Simulation summary

HSE06 gives a Si dangling bond (backed by two Si and one Ge) near the interface of HfO2/SiO2 on Si0.5Ge0.5(001) strained to Si (0.6 Å into the Si0.5Ge0.5 from interface 1, the upper (001) face of Si0.5Ge0.5 against SiO2) (remark: one site in one model) a net spin moment (charge state -1) of 0.00 μB, a length of the Si atom's shortest bond, to Si (charge state -1) of 2.402 Å and an intrinsic atomic orbital (IAO) charge of the Si atom (charge state -1) of -0.27 e. scalar-relativistic r²SCAN gives an isolated pair of neutral Ca and Ga atoms (lowest electronic state found, classical scattering by the repulsive part of the potential, Ga striking Ca at rest, by laboratory energy) (remark: not checked against measurements) a nuclear stopping cross section (at 274 eV) of 467 eV Å², a nuclear stopping cross section (at 822 eV) of 804 eV Å², a nuclear stopping cross section (at 2740 eV) of 1350 eV Å² and a nuclear stopping cross section (at 8219 eV) of 2030 eV Å².